DFT results

ωB97X-D3(BJ) predicts that gaseous SiFBrI2⁻ (doublet, anion of: bromofluorodiiodosilane) has a Si-F distance of 1.620 Å, a Si-Br distance of 2.286 Å, a Si-I distance (center to ligand) of 2.645 Å, a Br-Si-F angle of 102 degrees, a Br-Si-I angle of 103 degrees and a F-Si-I angle of 97 degrees. r²SCAN gives an O atom (bonded to 4 Zn at 1.93 to 2.00 Å) (the higher in coupling of 2 such) in amorphous indium-zinc oxide (1:5 In:Zn) (defect-free, melt-quenched sample 1) (remark: such values missed their lab check; a learned potential made the glass; the sign means little, as η is near 1) a quadrupole coupling C_Q of ¹⁷O of 1.62 MHz and a field-gradient asymmetry η of 0.94. optB88-vdW//r²SCAN+rVV10 predicts that the reaction RuCpEt(CO)2 → Ru(C5H5)Et(CO)* + CO (RuCpEt(CO)2 = dicarbonyl(cyclopentadienyl)(ethyl)ruthenium) at a full inhibitor layer of (dimethylamino)trimethylsilane (bound by SiMe3(NMe2) + H* → SiC3H9* + C2H7N; 2.8 per nm²) on amorphous SiO2 with 4.1 OH/nm² (in-plane cell area 1.45 nm²) (remark: not checked against measurements; from a constrained structure, not a true saddle; one patch of a glass that a learned potential made; the slab has a lower form) has a transition-state energy (relative to the separated reactants) of 3.90 eV, an activation barrier (from the adsorbed state) of 4.73 eV and a shift of the transition-state energy by the inhibitor (inhibited less uninhibited surface, each at its best site) of 2.87 eV. rev-vdW-DF2 predicts that Cu in place of one Ta atom 1.2 Å below the Si-terminated TaSi2(10-12) surface has a height of Cu above the clean surface's top atoms of -1.43 Å, a displacement of Cu from the lattice site of 0.29 Å, a distance from Cu to the nearest Si of 2.45 Å, a Bader charge of Cu of -0.10 e and a largest displacement of a host atom of 0.63 Å.